DFT results

Q: What does r2SCAN+rVV10 give for the etch step *RuF3 + *F → RuF4(g) (the Ru is an adatom, and takes F from the terrace) on Ru(0001) with 1.0×10¹⁴ cm⁻² F adsorbed on the terrace (surface unit cell of 1.01 nm²) (remark: not checked against measurements; the open-shell product is less sure)?
A: The ΔE_r for forming the separated products is 4.55 eV.

Task: estimate the rev-vdW-DF2 result for the reaction Ni(dmap)2* + H* → Ni(dmap)* + Hdmap* on Si-terminated NiSi2(111) (Hdmap: 1-dimethylamino-2-propanol, dmap: 1-dimethylamino-2-propoxide) (remark: this method puts whole depositions too far uphill).
Answer: reaction energy E_rxn, non-interacting separate adsorbates -2.37 eV

Q: What does RPBE//rev-vdW-DF2 give for the reaction MoH2Cp2* + O* → MoH2(cyclo[CCHCHCHCH])(Cp)* + OH* on Mo(110) (remark: this method puts whole depositions too far uphill)?
A: The reaction energy E_rxn, non-interacting separate adsorbates is -1.28 eV.

Task: estimate the optB88-vdW//r2SCAN+rVV10 result for the reaction [C6H5N]H* + MoO2Cl2 → [C6H5N]MoO2Cl* + HCl at a full inhibitor layer of aniline (bound by aniline → C6H6N* + ½ H2; 2.0 per nm²) on Co(0001) (clean surface) (1.47 nm² surface unit cell) (remark: not checked against measurements; the separated products may be too high).
Answer: overall reaction energy, separated reactants to separated products -1.19 eV

Q: What does rev-vdW-DF2//r2SCAN+rVV10 give for the reaction InCp → C5H4In* + H* (by C-H scission, on the surface's metal atoms; InCp = (cyclopentadienyl)indium) on bare (100) face of TiN (1.16 nm² surface unit cell) (remark: not checked against measurements; its electronic state is in doubt)?
A: The reaction energy to the adsorbed products, relative to the separated reactants is 0.35 eV.

Q: What does rev-vdW-DF2 on r2SCAN+rVV10 geometries give for the reaction Y-O + HF → Y-F + H-O of one molecule with one Y-O bond in vitreous Y2O3 (for one 2.19 Å bond chosen as representative, with 6 O around the Y under attack and 4 Y around the leaving O, at 107°, 110° and 133° to the bond) (remark: the same calculation in r2SCAN+rVV10 missed its lab check on reaction energies; a learned potential made the glass; other bonds change too; the search is unsure in glasses with a metal; the molecule falls apart with no barrier; the attacked bond doesn't fully break)?
A: The energy change on reaction, starting from the free gas and the gas-free glass (negative when favoured) is -1.06 eV.

Q: What does r2SCAN+rVV10 give for the reaction H* + H* → H2(g) (recombinative desorption) at neighbouring atoms of two dimers in one row (Ge-H and Ge-H) on otherwise clean Ge(001)-2×1 at ε∥ = −3.0% (surface cell area 2.41 nm²) (remark: not checked against measurements; a state with two lone dangling bonds may have a lower, spin-polarized form)?
A: The ΔE to the non-interacting products (reaction energy) is 0.83 eV and the ΔE_r to the adsorbed product state, prior to desorption is 1.04 eV.

Q: What does rev-vdW-DF2//r2SCAN+rVV10 give for the reaction SiHCl3 → SiCl3* + H* on dehydrated amorphous SiO2 with 1.4 free OH groups per nm² and strained, exposed Si atoms (1.45 nm² surface unit cell) (remark: not checked against measurements; one patch of a glass that a learned potential made; the slab has a lower form)?
A: The reaction energy to the adsorbed products, relative to the separated reactants is -1.50 eV.